{"formula": "amorphous oxide of In and Ga in the atomic ratio 1:2", "case": "O atom (neighbours Ga at 1.85 Å (which has 4 O), Ga at 1.86 Å (5 O), In at 2.20 Å (4 O); 3.64 Å from the defect) at an O vacancy holding one H (charge 0; as H on metal; the missing O was bonded to 1 In and 3 Ga; nearest metals Ga at 1.4 Å, Ga at 2.2 Å, In at 2.3 Å, Ga at 2.7 Å and Ga at 3.3 Å)", "xc": "HSE06 on r²SCAN geometries", "remark": "not checked against measurements; a learned potential made the glass; it may ionize in a larger cell; this form is never the stable one in HSE06", "¹⁷O a_iso [MHz]": -78.1, "smallest-magnitude principal component of the oxygen-17 hyperfine interaction [MHz]": -71.2, "principal value of A(¹⁷O) with the second-largest magnitude [MHz]": -71.5, "¹⁷O HFC tensor principal value of greatest magnitude [MHz]": -91.7}
{"formula": "amorphous 2:1:2 indium-gallium-zinc oxide", "case": "O atom (neighbours Ga at 1.79 Å (which has 3 O), Zn at 1.91 Å (4 O), In at 2.15 Å (5 O); 2.91 Å from the defect) at an O vacancy with one H 3.8 Å away (charge 0; as H on metal; the missing O was bonded to 2 In and 1 Zn; the metals nearest to the vacant site are Zn at 1.6 Å, Ga at 1.8 Å, Zn at 2.2 Å, Zn at 3.1 Å and In at 3.1 Å)", "xc": "LAK on r²SCAN geometries", "remark": "not checked against measurements; a learned potential made the glass; this form is never the stable one in HSE06", "¹⁷O a_iso [MHz]": -46.0, "smallest-magnitude principal component of the oxygen-17 hyperfine interaction [MHz]": -32.9, "principal value of A(¹⁷O) with the second-largest magnitude [MHz]": -33.3, "¹⁷O HFC tensor principal value of greatest magnitude [MHz]": -71.8}
{"formula": "amorphous 3:1:1 indium-gallium-zinc oxide", "case": "O atom (neighbours Ga at 1.82 Å (which has 4 O), Ga at 2.04 Å (6 O), In at 2.17 Å (4 O); 4.14 Å from the defect) at an O vacancy holding one H (charge 0; as H on metal; the missing O was bonded to 2 In and 2 Zn; nearest metals Zn at 1.9 Å, In at 2.3 Å, In at 2.3 Å, Zn at 2.5 Å and Zn at 3.1 Å)", "xc": "LAK on r²SCAN geometries", "remark": "not checked against measurements; a learned potential made the glass; it may ionize in a larger cell; this form is never the stable one in HSE06", "¹⁷O a_iso [MHz]": -87.0, "smallest-magnitude principal component of the oxygen-17 hyperfine interaction [MHz]": -76.0, "principal value of A(¹⁷O) with the second-largest magnitude [MHz]": -77.0, "¹⁷O HFC tensor principal value of greatest magnitude [MHz]": -109}
{"formula": "amorphous 1:1:4 indium-gallium-zinc oxide", "case": "O atom (neighbours Zn at 1.88 Å (which has 4 O), In at 2.06 Å (3 O), In at 2.14 Å (5 O); 2.91 Å from the defect) at an O vacancy with one H 3.6 Å away (charge 0; as H on metal; the missing O was bonded to 2 In and 2 Zn; the metals nearest to the vacant site are In at 1.9 Å, In at 2.2 Å, Zn at 2.3 Å, Zn at 2.5 Å and In at 3.5 Å)", "xc": "r²SCAN", "remark": "not checked against measurements; a learned potential made the glass; it may ionize in a larger cell; this form is never the stable one in HSE06", "¹⁷O a_iso [MHz]": -62.3, "smallest-magnitude principal component of the oxygen-17 hyperfine interaction [MHz]": -50.1, "principal value of A(¹⁷O) with the second-largest magnitude [MHz]": -50.4, "¹⁷O HFC tensor principal value of greatest magnitude [MHz]": -86.3}